Simulation summary

Formula, Space group, System, Method, Remark, Volume [Å³/atom]
Ca2MnS3, C2/m, at 4 GPa, PET-OMat-S (machine-learned potential), -, 20.1
Sn2WMoTe8, P3m1, -, r2SCAN+rVV10, -, 28.5
Mn4CoIr7, C2, -, PBEsol, not the ground state; doubtful, 12.8
Si2CN4, Aea2, biaxially strained by -3% in the (010) plane, r2SCAN, -, 12.5